First-principles data

We ran PBEsol on L10 PtZn (P4/mmm) and found that its density of states within about 0.2 eV of the Fermi level is 0.214 states/eV per atom, its mean Fermi velocity is 11.61 10⁵ m/s, its shear modulus (Hill average) is 74.36 GPa, its Young's modulus (Hill average) is 198.9 GPa, its elastic constant C11 is 339.2 GPa and its elastic constant C12 is 113.1 GPa.

When LuNi2Ge2 (I4/mmm, #139) is calculated with SCAN, the density of states within about 0.2 eV of the Fermi level is 0.611 states/eV per atom.

When AlB2-type ScB2 (P6/mmm) is calculated with PBEsol, the density of states within about 0.2 eV of the Fermi level is 0.307 states/eV per atom, the mean Fermi velocity is 6.070 10⁵ m/s, the Drude plasma energy (mean over directions) is 5.682 eV, the Drude plasma energy (in the basal plane) is 5.821 eV, the Drude plasma energy (along c) is 5.394 eV and the resistivity times mean free path, ρλ (mean over directions) is 9.628 10⁻¹⁶ Ω m².

When Hf2Pd (I4/mmm) is calculated with r²SCAN, the density of states within about 0.2 eV of the Fermi level is 0.591 states/eV per atom, the mean Fermi velocity is 4.990 10⁵ m/s, the Drude plasma energy (mean over directions) is 4.766 eV, the Drude plasma energy (in the basal plane) is 4.832 eV, the Drude plasma energy (along c) is 4.633 eV and the resistivity times mean free path, ρλ (mean over directions) is 12.12 10⁻¹⁶ Ω m².